Calculated properties

| crystal | case | theory | remark | highest filled level relative to the vacuum (on the atom's side) [eV] | lowest empty level relative to the vacuum (on the atom's side) [eV] |
|---|---|---|---|---|---|
| one Ni atom on free-standing pristine monolayer 1H-MoS2, at 2% biaxial tension | where it lands, in a periodic sheet of 81 atoms | HSE06+rVV10 on r²SCAN+rVV10 geometries | - | -6.06 | -4.48 |
| single Sn adatom on a free-standing pristine 1H-MoS2 monolayer | where it lands, in a periodic sheet of 81 atoms | HSE06+rVV10 on r²SCAN+rVV10 geometries | - | -4.94 | -4.12 |
| one gold atom on free-standing monolayer 1H-MoSe2 with a vacancy of one molybdenum and all its six selenium neighbours | where it lands, in a periodic sheet of 74 atoms | HSE06+rVV10 on r²SCAN+rVV10 geometries | the spin state depends on the k-mesh | -5.73 | -5.14 |
| single Sb atom on freestanding monolayer h-BN with a divacancy | where it lands, in a periodic sheet of 70 atoms | HSE06+rVV10 on r²SCAN+rVV10 geometries | - | -4.98 | -3.18 |
| one W atom on free-standing monolayer 1H-WS2 with O in place of one S of the upper face | where it lands from above, in a periodic sheet of 81 atoms | r²SCAN+rVV10 | - | -4.61 | -4.21 |
| one Mg atom on free-standing monolayer 1H-WSe2 with two Se vacancies, one in each face and as close as they can be | where it lands, in a periodic sheet of 79 atoms | HSE06+rVV10 on r²SCAN+rVV10 geometries | - | -4.71 | -3.70 |
| one Ca atom on free-standing monolayer 1H-WSe2 with two Se vacancies, one in each face and as close as they can be | where it lands, in a periodic sheet of 79 atoms | HSE06+rVV10 on r²SCAN+rVV10 geometries | - | -4.45 | -3.21 |
| isolated Ir atom on free-standing monolayer 1H-MoS2 with one Nb-for-Mo substitution | where it lands, in a periodic sheet of 81 atoms | HSE06+rVV10 on r²SCAN+rVV10 geometries | - | -5.95 | -4.63 |
| one Li atom on free-standing pristine monolayer 1T-HfS2 | where it lands, in a periodic sheet of 48 atoms | HSE06+rVV10 on r²SCAN+rVV10 geometries | the spin state depends on the k-mesh | -4.73 | -4.48 |
| single Cu atom on freestanding monolayer 1H-MoS2 with one Mo and three adjacent S atoms removed from the upper face | where it lands from above, in a periodic sheet of 77 atoms | r²SCAN+rVV10 | - | -5.81 | -5.44 |
| one lead atom on free-standing monolayer 1H-WS2 with a vacancy of one tungsten and all its six sulfur neighbours | where it lands, in a periodic sheet of 74 atoms | HSE06+rVV10 on r²SCAN+rVV10 geometries | - | -6.06 | -5.14 |
| one Ru atom on free-standing monolayer 1H-MoTe2 with two Te vacancies, one in each face and as close as they can be | where it lands, in a periodic sheet of 61 atoms | HSE06+rVV10 on r²SCAN+rVV10 geometries | - | -5.28 | -4.17 |
| isolated copper atom on a free-standing hexagonal BN monolayer with a quadruple vacancy, formed by removing one N atom and the three atoms bonded to it | where it lands, in a periodic sheet of 68 atoms | r²SCAN+rVV10 | - | -6.05 | -5.48 |
| lone molybdenum atom on a free-standing one-layer 1H-WSe2 membrane with one vacant Se column (two Se atoms missing) | where it lands, in a periodic sheet of 79 atoms | HSE06+rVV10 on r²SCAN+rVV10 geometries | - | -5.04 | -3.81 |
| single Sn atom on freestanding monolayer 1H-WSe2 with an O_Se substitutional defect in the upper face | where it lands from above, in a periodic sheet of 81 atoms | HSE06+rVV10 on r²SCAN+rVV10 geometries | - | -4.25 | -3.56 |
| one Ir atom on free-standing monolayer InSe with one Se vacancy in the upper face | where it lands from above, in a periodic sheet of 63 atoms | HSE06+rVV10 on r²SCAN+rVV10 geometries | - | -6.44 | -4.79 |